Within PBE, RhRu (C2/m) is found to have a unit cell dimension a of 8.963 angstrom, a lattice constant b of 2.694 angstrom, a c of 4.686 angstrom, a crystal density of 12.15 g/cm3, a mean nearest-neighbor separation of 2.675 angstrom and a β angle of the conventional unit cell of 99.85 degrees.

The point defect S_N (next to 1 Ge and 2 Si) in GeSi5N8 (I-4) (1 in 16) was studied in PBEsol, where its unit cell dimension a equals 6.564 angstrom, its c equals 6.724 angstrom, its ⟨d⟩ from the doped site to its 3 NNs equals 2.198 angstrom and its ΔV_atom/V_atom equals 4.697 %.

Within PBE, GaCu3 (P6_3/mmc) is found to have a unit cell dimension a of 5.238 angstrom, a c of 4.235 angstrom, a crystal density of 8.595 g/cm3, a mean nearest-neighbor separation of 2.598 angstrom and a minimum atomic pair distance r_min of 2.594 angstrom.

PbCu15Ag2N6 (C2/m) was studied in PBEsol, where its unit cell dimension a equals 10.86 angstrom, its lattice constant b equals 7.903 angstrom and its c equals 8.902 angstrom.